crystal & system & theory & remark & result \\
\hline
vacancy-compensated La-doped Hf0.5Zr0.5O2 in the antipolar Pbca structure, 12.5% La on cation sites, 3.12% V_O on O sites & clamped to the polar phase's (001) plane at 0% biaxial strain, in its own lowest orientation, one quasi-random Hf14Zr14La4O62 cell & r²SCAN+rVV10 & - & effective coordination number of oxygen 3.2; mean O bond length 2.149 Å \\
zb-Zn0.67Mg0.33O:Sc with Sc on 8.33% of cation sites and compensating cation vacancies on 4.17% & stress-free, one quasi-random Zn26Mg16Sc4O48 cell & r²SCAN+rVV10 & - & effective coordination number of oxygen 3.8; mean O bond length 1.968 Å \\
vacancy-compensated Al-doped Hf0.5Zr0.5O2 in the antipolar Pbca structure, 12.5% Al on cation sites, 3.12% V_O on O sites & clamped to the polar phase's (111) plane at -2% biaxial strain, in its own lowest orientation, one quasi-random Hf14Zr14Al4O62 cell & r²SCAN+rVV10 & - & effective coordination number of oxygen 3.2; mean O bond length 2.085 Å \\
tetragonal (P42/nmc) Hf0.5Zr0.5O2:Sc,H with Sc at a cation-site fraction of 3.12% and H at an anion-site fraction of 1.56% & stress-free, one quasi-random Zr16Hf15ScO63H cell & r²SCAN+rVV10 & - & effective coordination number of oxygen 3.3; mean O bond length 2.147 Å; effective coordination number of hydrogen 2.6; mean H bond length 2.120 Å \\
aluminum–gadolinium co-doped tetragonal HfO2 (P42/nmc), on 6.25% and 6.25% of cation sites respectively, with 3.12% of O sites vacant as compensation & stress-free, one quasi-random Hf28Al2Gd2O62 cell & r²SCAN+rVV10 & the tetragonal cell is distorted, and is tetragonal only on average & effective coordination number of oxygen 3.3; mean O bond length 2.113 Å \\
polar orthorhombic Hf0.5Zr0.5O2 (space group 29) with cation-site Sc at 12.5% and compensating O vacancies on 3.12% of the O sublattice & clamped to the polar phase's (111) plane at +2% biaxial strain, in its own lowest orientation, one quasi-random Hf14Zr14Sc4O62 cell & r²SCAN+rVV10 & the best-oriented polar phase is strongly distorted & effective coordination number of oxygen 3.3; mean O bond length 2.140 Å \\
non-polar orthorhombic (Pbcn) HfO2 with Sc on 3.12% of the cation sites and P on 3.12% of the cation sites & stress-free, one quasi-random Hf30ScPO64 cell & r²SCAN+rVV10 & - & effective coordination number of oxygen 2.8; mean O bond length 2.042 Å \\
layered hexagonal (held flat) AlN with C on 2.08% of the anion sites and O on 2.08% of the anion sites & stress-free, Al48CN46O cell & r²SCAN+rVV10 & - & effective coordination number of oxygen 4.3; mean O bond length 1.990 Å \\
antipolar orthorhombic (Pbca) HfO2 co-doped with 6.25 cat.% Al and 3.12 cat.% Mo & stress-free, one quasi-random Hf29Al2MoO64 cell & r²SCAN+rVV10 & - & effective coordination number of oxygen 3.4; mean O bond length 2.108 Å \\
h-BN-like Zn0.67Mg0.33O with 8.33% In and 4.17% compensating vacancies on the cation sublattice, constrained to be planar & stress-free, one quasi-random Zn26Mg16In4O48 cell & r²SCAN+rVV10 & - & effective coordination number of oxygen 4.5; mean O bond length 2.039 Å \\
zb-Zn0.67Mg0.33O:Sc with Sc on 4.17% of cation sites and compensating cation vacancies on 2.08% & stress-free, one quasi-random Zn29Mg16Sc2O48 cell & r²SCAN+rVV10 & - & effective coordination number of oxygen 3.9; mean O bond length 1.967 Å \\
antipolar orthorhombic (Pbca) HfO2 co-doped with 12.5 cat.% Al and 6.25 cat.% Mo & stress-free, one quasi-random Hf26Al4Mo2O64 cell & r²SCAN+rVV10 & - & effective coordination number of oxygen 3.2; mean O bond length 2.083 Å \\